First-principles data

| formula | system | functional | remark | core-level F 1s binding energy (from the vacuum level of the adsorbate-free surface, calibrated to one measured line) [eV] |
|---|---|---|---|---|
| OH-terminated m-HfO2(-111) (terminal OH: 2.3 nm⁻², bridging OH: 2.3 nm⁻²) | F atom (bonded to C, and to Hf of the surface) of intact adsorbed CF2, coverage 0.76 per nm² | HSE06 ΔSCF on r2SCAN+rVV10 geometries | its lab check passed, but had no case like this; at best metastable, as a reacted form is lower; a bond of the surface opens | 690.86 |